{"formula": "Ta2MoO6", "sg": "P-31m", "xc": "r²SCAN+U", "modulus of the Ta atomic spin moment with SO coupling [μB]": 0.17, "modulus of the Mo atomic spin moment with SO coupling [μB]": 1.85}
{"formula": "Tl3SbCl6", "sg": "No. 14", "xc": "r²SCAN+rVV10", "energy above the convex hull [meV per atom]": 27, "E_coh [eV per atom]": 2.93, "density [g/cm³]": 5.17, "ΔHf (incl. SOC) [eV per atom]": -1.102}
{"formula": "La3PtGe2", "sg": "Pnma", "xc": "r2SCAN", "average Bader charge of La [e]": 1.39, "average Bader charge of Pt [e]": -1.47, "average Bader charge of Ge [e]": -1.35}
{"formula": "Ca7Rh20B14", "sg": "No. 69", "xc": "r2SCAN", "plasma frequency [eV]": 2.89, "vF,rms [×10⁵ m/s]": 4.65, "ρλ [×10⁻¹⁶ Ω m²]": 28.5, "plasma frequency along the direction where it is lowest [eV]": 2.62, "maximum plasma energy ħω_p [eV]": 3.20, "product of resistivity and electron mean free path along the most favourable axis [×10⁻¹⁶ Ω m²]": 23.7}
{"formula": "CsSb2", "sg": "No. 12", "xc": "HSE06", "calculated bandgap [eV]": 0.3}
{"formula": "C8H4Br2O2", "sg": "No. 15", "xc": "r²SCAN+rVV10", "number of electrons in occupied 4p states per Br atom": 5.0, "centre of gravity of the occupied Br 4p states with respect to the top of the valence band [eV]": -3.09}
{"formula": "RbLaGe(CN2)4", "sg": "I-4", "xc": "r²SCAN shifted to the HSE06 gap", "ordinary-ray index of refraction at a wavelength of 589 nm": 1.91, "n (E ∥ c, λ = 589 nm)": 1.66}
{"formula": "Ca3CoScO6", "sg": "No. 167", "xc": "r²SCAN+U", "m*_DOS (electrons) [mₑ]": 20, "effective density of states at the conduction band edge at 300 K [per cm³]": 2.2e+21, "ΔE to next CB [eV]": 0.00, "valence-band hole effective mass [mₑ]": 3.0, "mdh* [mₑ]": 2.8, "effective valence band density of states (300 K) [per cm³]": 1.2e+20}
{"formula": "Sr2NF", "sg": "R-3m", "xc": "r2SCAN", "atomic volume [Å³ per atom]": 19}
{"formula": "LaMg2Bi2", "sg": "No. 164", "xc": "r²SCAN+rVV10", "average QTAIM atomic volume of La [Å^3]": 26.7, "average QTAIM atomic volume of Mg [Å^3]": 8.2, "average QTAIM atomic volume of Bi [Å^3]": 54.7}
{"formula": "RaUSi2O8", "sg": "No. 63", "xc": "r²SCAN shifted to the HSE06 gap", "refractive index along the a axis at 589 nm": 1.73, "refractive index along the b axis at 589 nm": 1.81, "n (E ∥ c, λ = 589 nm)": 1.72}
{"formula": "Mg2Cd2O3(OH)2", "sg": "No. 164", "xc": "r²SCAN+rVV10", "conduction-band effective mass parallel to the ab plane [mₑ]": 0.30, "conduction-band effective mass along c [mₑ]": 0.75}
{"formula": "LaCu2Al10", "sg": "No. 69", "xc": "r2SCAN", "spectral extent of optical hyperbolicity [eV]": 0.00, "avg. Im ε_inter for λ from 800 to 2500 nm": 84}
{"formula": "Ti2Mn2CoIrSi2", "sg": "P-4m2", "xc": "r2SCAN", "bulk modulus K [GPa]": 248}
{"formula": "AcTc2O8I", "sg": "No. 164", "xc": "r²SCAN shifted to the HSE06 gap + spin-orbit coupling", "zero-frequency electronic refractive index": 1.99, "ε_inf": 3.94, "real refractive index (589 nm)": 2.32, "birefringence Δn at long wavelengths": 0.047, "birefringence (λ = 589 nm)": 0.043, "photon energy at which the direct absorption coefficient reaches 1 μm⁻¹ [eV]": 2.07}
{"formula": "KNa2CrBr6", "sg": "R3", "xc": "r²SCAN+U+rVV10", "m*_DOS (electrons) [mₑ]": 10, "effective density of states at the conduction band edge at 300 K [per cm³]": 8.1e+20, "energy difference from the first conduction band to the next with the same spin [eV]": 0.01, "energy of the opposite-spin conduction band minimum above the CBM [eV]": 1.55, "valence-band hole effective mass [mₑ]": 11, "mdh* [mₑ]": 13}